The band of the O-H stretch of OH bonded to Ru (one mode per cell) at the reacting site after the step O-Ru(C5H5)* + H2O → O-Ru(OH)* + CpH (earlier: RuCp2 binds at O-H and loses Cp as CpH) on α-cristobalite SiO2(101) surface with 4.9 single silanol groups per nm² (in-plane cell area of 1.6 nm²) was studied in r2SCAN+rVV10 (remark: not checked against measurements; the product may have lower forms), where its IR band intensity per simulation cell (electric field along the surface normal) equals 23 km/mol. Within GGA-PBEsol, the band of the antisymmetric Ge-H stretch of GeH3 bonded to Ge (2 modes per cell) at the reacting site after the step Ge2H6(g) → Ge2H5* + H* (at two bonded surface atoms (bare Si and bare Si)) on otherwise H-saturated Si(110) surface (in-plane cell area of 1.3 nm²) (remark: not checked against measurements; the product may have lower forms; rough, from few k-points) is found to have an in-plane IR intensity per cell (x + y) of 220 km/mol. Within GGA-PBEsol, the band of the wag of NH2 bonded to Hf and Si (mixed with the Si-N stretch of NH2 bonded to Hf and Si; the 2nd highest in wavenumber of 3 such; one mode per cell) at the reacting site after the step N-HfCl3* + N2H4 → N-HfCl2(NHNH2)* + HCl (earlier: HfCl4 binds at N-H and loses Cl as HCl) on β-Si3N4(0001) (NH2: 6.0 nm⁻², NH: 6.0 nm⁻²) (in-plane cell area of 1.5 nm²) (remark: not checked against measurements; the product may have lower forms) is found to have an IR band intensity per simulation cell (electric field along the surface normal) of 18 km/mol.